DFT results

Mn2V3Pt2Ni3 intermetallic (P4/mmm, No. 123) | DFT (PBEsol) | heat of formation: -0.19 eV per atom
KLaSSe (R3m) | LC-ωPBE | computed energy gap: 8.00 eV
Cu4MgSn intermetallic (C2/m, No. 12) | DFT (PBEsol) | density of states N(E) averaged over approximately EF ± 0.2 eV: 0.256 states/eV per atom
MnPtPdCu (F-43m) | hybrid DFT (HSE06) (remark: not the ground state) | heat of formation: -0.53 eV per atom
uranium palladium carbide U2PdC2 (I4/mmm, No. 139) | MACE-MPA-0 (machine-learned potential) | mean atomic volume: 15.3 Å3/atom
sulphur (S) (Pnnm, No. 58), (001) biaxial strain, ε = +1.5% | evGW0@r2SCAN | computed energy gap: 3.92 eV; vs lab value: unstrained S (orthorhombic, Fddd): band gap 2.6 eV
Ta2Ru intermetallic (C2/m, No. 12), uniaxially strained by +2.4% along [100] | hybrid DFT (HSE06) | mean atomic volume: 16.7 Å3/atom
Pb2AgCuS2F2 (P-4m2, No. 115) | LAK | mean atomic volume: 19.0 Å3/atom
Mg2Zn3SeSTe3 (C2221, No. 20) | hybrid DFT (HSE06) | conduction-band effective mass: 0.17 m0
MnSeO4 (Cmcm), -2.25% biaxial strain in the (001) plane | revTPSS | net spin moment: 0.83 μB/atom
strontium palladium boride SrPd3B (Imma, No. 74) | DFT (PBEsol) | bulk modulus: 94 GPa
wolframite-type GaTaO4 (P2/c), -1% biaxial strain in the (010) plane | DFT (r2SCAN) (remark: doubtful) | directionally averaged hole effective mass (harmonic mean): 1.314 m0